formula & system & theory & remark & number of back bonds broken in the simulation cell \\
\hline
reconstructed bare β-Si$_3$N$_4$(0001) after substitution of Br for N (0.7 N sites per nm², 3 Br per site) & surface area of 1.50 nm² per cell & r²SCAN+rVV10 & a rebuilt layer, which a real surface needn't reach & 2 \\
originally adsorbate-free Si(111) in the (2×2) adatom/rest-atom reconstruction, with 1.3 I nm⁻² added by adsorption & surface area of 1.53 nm² per cell & r²SCAN+rVV10 & a rebuilt layer, which a real surface needn't reach & 6 \\
initially bare α-Al2O3(1-102), after replacing 6.6 O per nm² by 2 F each & 1.22 nm² cell & r²SCAN+rVV10 & a rebuilt layer, which a real surface needn't reach & 3 \\
Cl-covered Pd(111) at a coverage of 11.4 Cl atoms/nm², starting from the clean surface & surface area of 0.79 nm² per cell & r²SCAN+rVV10 & a rebuilt layer, which a real surface needn't reach; its electronic state is in doubt; r2SCAN+rVV10's magnetism here may be an artefact & 16 \\
S-covered W(110) at a coverage of 10.6 S atoms/nm², starting from the clean surface & surface area of 0.85 nm² per cell & r²SCAN+rVV10 & - & 0 \\
Si$_{0.5}$Ge$_{0.5}$(100)-p(2×2) buckled dimers + 3.3 H/nm² (adsorbed on the bare surface) & surface area of 1.23 nm² per cell & r²SCAN+rVV10 & one random arrangement of the alloy & 0 \\
initially bare anatase TiO2(001), after replacing 5.5 O per nm² by 2 F each & 1.28 nm² cell & r²SCAN+rVV10 & the starting surface has a lower form & 0 \\
reconstructed clean C54-TiSi$_2$(001) after adsorption of 5.1 O per nm² & surface area of 1.57 nm² per cell & r²SCAN+rVV10 & a rebuilt layer, which a real surface needn't reach & 12 \\
(0001)-oriented GaN with NH$_2$ (θ = 0.75) and NH$_3$ (θ = 0.25) preadsorbed on separate top Ga atoms, plus HCl adsorbed at an areal density of 1.9 × 10¹⁴ cm⁻² & surface area of 1.05 nm² per cell & r²SCAN+rVV10 & a rebuilt layer, which a real surface needn't reach; the polar slab has an unscreened field & 3 \\